When YPd₂Cd [Fm-3m] is calculated with DFT-PBEsol, the calculated bandgap is 0.00 eV.
When CsVWO₆ [Cm] is calculated with DFT-r2SCAN, the ΔEf is -2.42 eV per atom.